When Hf0.5Zr0.5O2 in the tetragonal P42/nmc structure with Sr replacing 6.25% of the cations, charge-balanced by vacancies on 3.12% of the O sites (epitaxially strained to the (111) plane of the polar phase at +2% biaxial strain, in its own lowest-energy orientation, single Hf15Zr15Sr2O62 SQS) is calculated with r2SCAN+rVV10 (remark: the tetragonal cell is distorted, and is tetragonal only on average), the mean Bader charge of Sr is 1.60 e, the mean Bader charge of Hf is 2.72 e, the mean Bader charge of Zr is 2.69 e and the mean Bader charge of O is -1.36 e.
We ran r2SCAN+rVV10 on polar orthorhombic (Pca21) HfO2 with Sr on 3.12% of the cation sites and compensating vacancies on 1.56% of the O sites (clamped to the polar phase's (001) plane at +1% biaxial strain, in its own lowest orientation, one quasi-random Hf31SrO63 cell) and found that its mean Bader charge of Sr is 1.59 e, its mean Bader charge of Hf is 2.73 e and its mean Bader charge of O is -1.37 e.
We ran r2SCAN+rVV10 on ZrO2 in the tetragonal P42/nmc structure with Sr replacing 3.12% of the cations, charge-balanced by vacancies on 1.56% of the O sites (epitaxially strained to the (111) plane of the polar phase at 0% biaxial strain, in its own lowest-energy orientation, single Zr31SrO63 SQS) and found that its mean Bader charge of Sr is 1.60 e, its mean Bader charge of Zr is 2.69 e and its mean Bader charge of O is -1.35 e.
We ran r2SCAN+rVV10 on Hf0.5Zr0.5O2 in the tetragonal P42/nmc structure with Sr replacing 3.12% of the cations, charge-balanced by vacancies on 1.56% of the O sites (epitaxially strained to the (111) plane of the polar phase at -3% biaxial strain, in its own lowest-energy orientation, single Zr16Hf15SrO63 SQS) (remark: the tetragonal cell is distorted, and is tetragonal only on average) and found that its mean Bader charge of Sr is 1.59 e, its mean Bader charge of Hf is 2.72 e, its mean Bader charge of Zr is 2.68 e and its mean Bader charge of O is -1.35 e.